DFT results

Formula  Space group  System  Functional  Spin polarisation near the Fermi level [%]
PbTi2HfO6  Fm-3m  at 8 GPa  optB86b-vdW  34.77